According to r²SCAN, orthorhombic GeLaPtSi (Amm2, orthorhombic) has an average distance between Si and its 3 nearest neighbours of 2.481 Å.

At the GGA-PBEsol level, Y4Sn3Si5 (C2) shows an average distance between Si and its 3 nearest neighbours of 2.556 Å and an average distance between Sn and its 3 nearest neighbours of 2.679 Å.